First-principles data

According to r2SCAN+rVV10, NiZnP in Pnma, orthorhombic has a calculated density of 6.70 g/cm^3, a cohesive energy (E$_{coh}$) of 3.67 eV/atom and a density of states at the Fermi level of 0.399 per eV per atom.
At the r2SCAN meta-GGA level, Cs$_{3}$Li$_{2}$Al$_{3}$TiF$_{18}$ in R3m, rhombohedral shows a calculated electronic band gap of 5.26 eV.
At the HSE06 hybrid DFT level, MgB$_{2}$O$_{4}$ in I$\bar{4}$, tetragonal shows a calculated direct gap E$_{g}$^dir of 8.90 eV.
At the r2SCAN+rVV10 level, HfSn$_{3}$O$_{5}$ in P2$_{1}$/c, monoclinic shows a calculated density of 7.10 g/cm^3, an energy above the convex hull of competing phases of 54 meV/atom and a cohesive energy (E$_{coh}$) of 5.69 eV/atom.
According to DFT (PBEsol), Co$_{2}$P in Pnma, orthorhombic has a heat of formation of -0.63 eV/atom. In experiments on it, the formation enthalpy is -45 kcal/mol (298 K).
At the HSE06 hybrid DFT level, Bi$_{2}$(SO$_{4}$)$_{3}$ in C2/c, monoclinic shows a calculated direct gap E$_{g}$^dir of 6.05 eV.
According to r2SCAN+rVV10, Al$_{2}$W$_{2}$O$_{9}$ in P$\bar{1}$, triclinic (NM calculation) has a calculated density of 6.24 g/cm^3 and a cohesive energy (E$_{coh}$) of 6.42 eV/atom.
At the DFT (PBEsol) level, Ti$_{5}$NiSn$_{2}$ in I4/mcm, tetragonal shows a heat of formation of -0.39 eV/atom.
At the r2SCAN+U level, CuRh2O4 in I41/amd shows a saturation magnetization of 0.15 T and a modulus of the electron spin polarization P(E$_{F}$) of 93 %.
According to r2SCAN meta-GGA, LaRhWO$_{6}$ in P2$_{1}$/m, monoclinic (NM calculation) has a calculated density of 7.35 g/cm^3 and a cohesive energy (E$_{coh}$) of 6.20 eV/atom.
According to r2SCAN meta-GGA, Mg$_{4}$Ru$_{2}$O$_{9}$ in P$\bar{3}$c1, trigonal has a stabilisation energy of spiral magnetic order with respect to the lowest-energy collinear order of 0.4 meV per magnetic atom.
According to r2SCAN meta-GGA, CsAgI$_{2}$ in C2/c, monoclinic has a bulk modulus of 13 GPa.